Calculated properties

Task: estimate the r²SCAN result for Ta3Nb4Ni6 (R-3m).
Answer: formation enthalpy -0.2 eV per atom

Q: What does r²SCAN give for hexagonal La3CoGa3Si2 (P-62m, #189)?
A: The formation enthalpy is -0.6 eV per atom.

Q: What does r²SCAN give for cubic Pa2Ru6P (Fm-3m, #225)?
A: The formation enthalpy is -0.6 eV per atom.

Task: estimate the r²SCAN result for monoclinic PdTeS (C2/m, #12).
Answer: formation enthalpy -0.3 eV per atom

Q: What does r²SCAN give for cubic Mg3Ni2In (Fd-3m, #227)?
A: The formation enthalpy is -0.2 eV per atom.

Task: estimate the r2SCAN+rVV10 result for Rb2AuI5 (I4mm).
Answer: formation enthalpy -0.9 eV per atom

Task: estimate the r²SCAN result for monoclinic KAgZrS3 (P2_1/m, #11).
Answer: formation enthalpy -1.4 eV per atom

Q: What does r2SCAN+U give for monoclinic Mn2OF3 (C2/m, #12)?
A: The formation enthalpy is -2.6 eV per atom.

Task: estimate the r²SCAN result for NbCo2B (P21/c).
Answer: formation enthalpy -0.4 eV per atom

Task: estimate the r2SCAN+rVV10 result for monoclinic C10H20Cl2N4Pd (P2_1/c, #14).
Answer: formation enthalpy -0.2 eV per atom

Task: estimate the r²SCAN result for tetragonal PdSb2O4 (P4/ncc, #130).
Answer: formation enthalpy -1.2 eV per atom

Task: estimate the r²SCAN result for scheelite-type CsRuO4 (I41/a).
Answer: formation enthalpy -1.2 eV per atom

Task: estimate the r²SCAN result for orthorhombic Sr2AuO3 (Immm, #71).
Answer: formation enthalpy -2.1 eV per atom

Task: estimate the r2SCAN+rVV10 result for rhombohedral Rb8H3Cl4F (R-3m, #166).
Answer: formation enthalpy -1.6 eV per atom

Q: What does r²SCAN give for trigonal CuAsF6 (P-31c, #163)?
A: The formation enthalpy is -2.0 eV per atom.

Q: What does r2SCAN+rVV10 give for AgPdSbSe3 (P212121)?
A: The formation enthalpy is -0.3 eV per atom.

Q: What does r²SCAN give for Na2MnSc2S6 (C2/m)?
A: The formation enthalpy is -1.6 eV per atom.

Task: estimate the r²SCAN result for LiAgTe (F-43m).
Answer: formation enthalpy -0.6 eV per atom

Q: What does r²SCAN give for monoclinic Ca6(Te2O6)(TeO3)2Br4 (C2/m, #12)?
A: The formation enthalpy is -2.2 eV per atom.

Task: estimate the r²SCAN result for tetragonal EuMg3SiN4 (I4_1/a, #88).
Answer: formation enthalpy -1.2 eV per atom

Task: estimate the r²SCAN result for tetragonal RuAl14 (P4_2/mnm, #136).
Answer: formation enthalpy -0.1 eV per atom

Task: estimate the r²SCAN result for cubic Bi3Pt3O11 (Pn-3, #201).
Answer: formation enthalpy -1.0 eV per atom

Q: What does r²SCAN give for Hf4N3 (C2/m)?
A: The formation enthalpy is -1.6 eV per atom.

Q: What does r²SCAN give for Ca2MgWO6 (C2/m)?
A: The formation enthalpy is -3.0 eV per atom.

Q: What does r²SCAN give for orthorhombic CaCd2In (Cmcm, #63)?
A: The formation enthalpy is -0.4 eV per atom.

Task: estimate the r²SCAN result for monoclinic Th2BeSiC (P2_1/m, #11).
Answer: formation enthalpy -0.6 eV per atom

Task: estimate the r2SCAN+rVV10 result for Ba2CeThP4 (P2/m).
Answer: formation enthalpy -1.5 eV per atom

Q: What does r2SCAN+U+rVV10 give for triclinic V6O5F19 (P1, #1)?
A: The formation enthalpy is -2.7 eV per atom.

Task: estimate the r²SCAN result for tetragonal La2PdAu3Si4 (P-4m2, #115).
Answer: formation enthalpy -0.7 eV per atom

Task: estimate the r²SCAN result for tetragonal FePtAl2 (P4/mmm, #123).
Answer: formation enthalpy -0.7 eV per atom

Task: estimate the r2SCAN+rVV10 result for monoclinic NaCrSnSe4 (Pm, #6).
Answer: formation enthalpy -0.8 eV per atom

Task: estimate the r2SCAN+U result for cubic Ra2MnNpO6 (Fm-3m, #225).
Answer: formation enthalpy -3.1 eV per atom